First-principles data

formula, space group, case, method, remark, ΔE_sub [eV]
alpha-PbO₂, Pbcn, "Al substitutional on Pb, 1 out of 8", PET-OMat-S (machine-learned potential), -, -3.28
CV₂, P-3m1, "Au substitutional on vanadium, 1 out of 18", vdW-DF-cx, doubtful: it includes the strain energy of another functional's geometry, 3.02
Sr₂Pd₃InGe₄, C222, "Sb substitutional on Ge (site 2 of 3), 1 out of 12", HSE06, -, -0.19
ZrIr₂In, I4/mmm, "Sn substitutional on In, 1 out of 8", mBEEF, doubtful: it includes the strain energy of another functional's geometry, -0.20
Pd₇Cu₄Ga, P-3m1, "Pt substitutional on Pd (next to 6 Cu and 8 Pd), 1 out of 21", PBEsol, -, 0.01
ZrTe₃, P2₁/m, "Se substitutional on Te (site 3 of 3), 1 out of 24", HSE06+D3(BJ), -, -0.20
MoW₂O₈, Amm2, "vanadium substitutional on W (7-fold site), 1 out of 6", r2SCAN, -, -0.72
ScRu2CoGa4, R-3m, "Fe substituting for Co, 1 in 4", HSE06, -, 1.23
PuOsB2, Pnma, "Ta substituting for Pu, 1 in 8", PBEsol, -, 0.64
TiGeO4, Cmmm, "Al substituting for Ge, 1 in 4", r2SCAN, -, -1.88
Ga₂Al₂NP₃, Pm, "As substitutional on N (next to 2 Al and 2 Ga), 1 out of 4", PBEsol, -, -0.02
ordered Ga₀.₅Al₀.₅As₀.₂₅Sb₀.₇₅, Pm, "S substitutional on As (next to 1 Al and 3 Ga), 1 out of 4", PBEsol, doubtful, 0.05
A15 Mo₃Si, -, "Li substitutional on Si, 1 out of 8", MACE-MPA-0 (machine-learned potential), -, 2.21
4Hb-TaSe2, P63/mmc, "Ga substituting for Ta (site 2 of 2), 1 in 12", r2SCAN+rVV10, -, 3.18
ScFeC2, P4/nmm, "Ni substituting for Fe, 1 in 8", PET-OMat-S (machine-learned potential), -, -0.12
ZrNbSe₄, -, "Bi substitutional on Zr in a sheet, 1 out of 6", MACE-MPA-0 (machine-learned potential), -, 3.72
Pd₅S₂, P-1, "Cu substitutional on Pd (10-fold site), 1 out of 20", LDA, doubtful: it includes the strain energy of another functional's geometry, 0.17
SrHg₃, P6₃/mmc, "Na substitutional on Sr, 1 out of 6", PBEsol, -, 1.00
TaMoN, P4/nmm, "Cd substitutional on Mo, 1 out of 8", r2SCAN, -, 2.97
Mg2Au9Ag, P4/mmm, "Cd substituting for Mg, 1 in 4", rev-vdW-DF2, doubtful: it includes the strain energy of another functional's geometry, 1.15
MgYIn, P31m, "Al substituting for Mg, 1 in 9", r2SCAN, doubtful: it includes the strain energy of another functional's geometry, 0.29
Ti₄GaC₂S, P-6m2, "Zn substitutional on Ga, 1 out of 4", r2SCAN, -, 0.93
atokite (Pd₃Sn), -, "Mn substitutional on Sn, 1 out of 8", r2SCAN, -, 0.66
NbMo2ReTe8, Pmm2, "As substituting for Te (site 4 of 4), 1 in 32", rVV10, -, 0.65